Computed values

At the MACE-MPA-0 (machine-learned potential) level, Hf2Pt2ZnHg (P-1, triclinic) (remark: doubtful: the cell and its end members may not have kept one structure) shows a mixing energy relative to HfPtZn and HfPtHg in the Cmcm structure of 0.796 meV/atom.